At the r2SCAN meta-GGA level, Cu2GeSe2S (Imm2, No. 44) shows a volume of 20.4 Å³ per atom.
At the HSE06 hybrid DFT level, K2Zn2O3 (P21/c, No. 14) shows a computed least direct gap of 3.15 eV.
At the HSE06 hybrid DFT level, Rb3AgNb4(PO4)8 (P1, No. 1) shows a computed band gap of 3.66 eV.
According to r²SCAN+rVV10, neutral Va(Ga) in HgCd4Ga2Se8 (I-4m2, No. 119) (Ga-rich) has a defect formation energy of 3.55 eV.
According to r²SCAN+rVV10, Pt5B2(20-1) (C2/c, No. 15) has a surface energy of 1.84 J/m².
At the r2SCAN meta-GGA level, Rh7In (Fm-3m, No. 225) shows a shear modulus of 126 GPa and a Young's modulus of 324 GPa.
According to r2SCAN meta-GGA, the (101) surface of HfCo2Al5 (I4/mmm) has a surface energy of 2.06 J/m².
At the HSE06 hybrid DFT level, SrCa3O4 (C2/m) shows a computed least direct gap of 5.42 eV.
At the HSE06 hybrid DFT level, InAlSb2 (P-4m2, No. 115) shows a complexity factor of the holes in HSE06 of 0.7, a hole mass in HSE06, in the lightest direction of 0.26 mₑ, a hole mass in HSE06, in the heaviest direction of 0.43 mₑ, a least vertical distance from the holes' band to the next, near its edge, in HSE06 of 0.10 eV, an assured complexity factor of the holes in HSE06 of 0.7 and an assured density-of-states mass of the holes in HSE06 of 0.24 mₑ.
At the r2SCAN meta-GGA level, neutral Va(N) in MgIn2N2 (R-3m, No. 166) shows a change of the net moment by a vacancy of 0.00 μB.
According to RPBE, ScFeGe(11-21) (P-62m, No. 189) has an adsorption energy of O by RPBE of -2.385 eV.
At the r2SCAN meta-GGA level, PrRhIn2 (Cmcm) shows a shear modulus of 29 GPa and a Young's modulus of 79 GPa.